HISS predicts that an O vacancy with 2 F added, near the interface between amorphous SiO2 and the amorphous InGaZnO4 beneath it (model 2) (at a depth of 3.2 Å in amorphous InGaZnO4 from interface 1) (remark: one site in one model; a nearby site is lower; a lower state of another sort isn't counted; a lower structure may be missing; includes a wider rearrangement of the stack; not checked against measurements) has a passivation reaction energy referenced to F2 molecules, with the Fermi level at mid-gap of amorphous InGaZnO4 (negative = exothermic) of -6.65 eV and a ΔE_rxn for passivation from 2 HF releasing H2 (exothermic negative), at mid-gap EF of amorphous InGaZnO4 of -0.57 eV.

DFT (r2SCAN) gives O-deficient site (V_O) with added F close to the a-Al2O3/a-InGaZnO4 interface (at a depth of 1.5 Å in amorphous InGaZnO4 from interface 1) (remark: one site in one model; a nearby site is lower; a lower state of another sort isn't counted; a lower structure may be missing; not checked against measurements) a passivation reaction energy referenced to F2 molecules, with the Fermi level at mid-gap of amorphous InGaZnO4 (negative = exothermic) of -4.02 eV and an energy of reaction for passivation from HF with 1/2 H2 given off, Fermi energy at midgap of amorphous InGaZnO4 (negative = exothermic) of -1.20 eV.

DFT (r2SCAN) gives O-deficient site (V_O) with added F close to the a-HfO2/a-InGaZnO4 interface (at a depth of 1.1 Å in amorphous HfO2 from interface 1) (remark: one site in one model; a nearby site is lower; a lower state of another sort isn't counted; a lower structure may be missing; includes a wider rearrangement of the stack; not checked against measurements) a passivation reaction energy referenced to F2 molecules, with the Fermi level at mid-gap of amorphous InGaZnO4 (negative = exothermic) of -4.84 eV and an energy of reaction for passivation from HF with 1/2 H2 given off, Fermi energy at midgap of amorphous InGaZnO4 (negative = exothermic) of -2.02 eV.

hybrid DFT (HSE06) gives an ordinary bond between two Si atoms with extra F close to where SiO2 meets the (001) face of silicon (interface model 3) (at a depth of 1.6 Å in the Si from interface 1) (remark: one site in one model; the passivant doesn't stay bonded at the defect; the defect moves or rebonds away from this site; not checked against measurements) a defect passivation energy with chemical potentials set by F2 molecules (Fermi energy at Si midgap, negative if exothermic) of -3.50 eV and an energy of the passivation reaction consuming HF and liberating 1/2 H2, for a Fermi level in the middle of the Si gap (negative values exothermic) of -0.59 eV.

hybrid DFT (HSE06) predicts that a regular Si-Si bond with added 2 F near the interface of Si4O5N2 on Si(001) (1.0 Å into the Si from interface 1) (remark: one site in one model; not checked against measurements) has a defect passivation energy with chemical potentials set by F2 molecules (Fermi energy at Si midgap, negative if exothermic) of -7.55 eV and a passivation reaction energy (negative if exothermic) from 2 HF, releasing H2 (Fermi level at mid-gap of Si) of -1.74 eV.

HISS gives an O vacancy with added 2 F near the interface of amorphous HfO2 on amorphous InGa3Zn2O8 (6.3 Å into the amorphous InGa3Zn2O8 from interface 1) (remark: one site in one model; a nearby site is lower; a lower state of another sort isn't counted; a lower structure may be missing; not checked against measurements) a passivation reaction energy referenced to F2 molecules, with the Fermi level at mid-gap of amorphous InGa3Zn2O8 (negative = exothermic) of -6.41 eV and a ΔE_rxn for passivation from 2 HF releasing H2 (exothermic negative), at mid-gap EF of amorphous InGa3Zn2O8 of -0.33 eV.

hybrid DFT (HSE06) gives O-deficient site (V_O) with added F close to the a-HfO2/a-In3GaZn2O8 interface (at a depth of 2.0 Å in amorphous HfO2 from interface 1) (remark: one site in one model; a lower structure may be missing; not checked against measurements) a passivation reaction energy referenced to F2 molecules, with the Fermi level at mid-gap of amorphous In3GaZn2O8 (negative = exothermic) of -2.53 eV and an energy of reaction for passivation from HF with 1/2 H2 given off, Fermi energy at midgap of amorphous In3GaZn2O8 (negative = exothermic) of 0.37 eV.

HISS predicts that O-deficient site (V_O) with added F close to the a-Al2O3/a-In3GaZn2O8 interface (at a depth of 5.2 Å in amorphous Al2O3 from interface 1) (remark: one site in one model; a nearby site is lower; a lower state of another sort isn't counted; a lower structure may be missing; not checked against measurements) has a passivation reaction energy referenced to F2 molecules, with the Fermi level at mid-gap of amorphous In3GaZn2O8 (negative = exothermic) of -3.78 eV and an energy of reaction for passivation from HF with 1/2 H2 given off, Fermi energy at midgap of amorphous In3GaZn2O8 (negative = exothermic) of -0.74 eV.

HISS predicts that oxygen vacancy with 2 incorporated fluorine atoms near the interface of amorphous HfO2 on amorphous InGaZn4O7 (at a depth of 0.6 Å in amorphous InGaZn4O7 from interface 1) (remark: one site in one model; a nearby site is lower; a lower state of another sort isn't counted; includes a wider rearrangement of the stack; a lower structure may be missing; not checked against measurements) has a passivation reaction energy referenced to F2 molecules, with the Fermi level at mid-gap of amorphous InGaZn4O7 (negative = exothermic) of -5.38 eV and a ΔE_rxn for passivation from 2 HF releasing H2 (exothermic negative), at mid-gap EF of amorphous InGaZn4O7 of 0.70 eV.

HISS predicts that oxygen vacancy with 2 incorporated fluorine atoms near the interface of amorphous HfO2 on amorphous In2O3 (at a depth of 1.3 Å in amorphous In2O3 from interface 1) (remark: one site in one model; a nearby site is lower; a lower state of another sort isn't counted; a lower structure may be missing; not checked against measurements) has a passivation reaction energy referenced to F2 molecules, with the Fermi level at mid-gap of amorphous In2O3 (negative = exothermic) of -4.54 eV and a ΔE_rxn for passivation from 2 HF releasing H2 (exothermic negative), at mid-gap EF of amorphous In2O3 of 1.55 eV.